| Formula | Case | Functional | Remark | Quadrupole coupling C_Q of ⁷¹Ga [MHz] |
|---|---|---|---|---|
| Ga-Zn-O in the amorphous phase (Ga:Zn at. ratio 1:5) | Ga atom (bonded to 4 O; 3.57 Å from the defect) at an O vacancy holding one H (charge +1; as H on metal; the missing O was bonded to 1 Ga and 3 Zn; nearest metals Ga at 1.8 Å, Zn at 2.1 Å, Zn at 2.6 Å, Zn at 2.8 Å and Ga at 3.2 Å) | HSE06 on r2SCAN geometries | such values missed their lab check; a learned potential made the glass; the sign means little, as η is near 1 | 13.1 |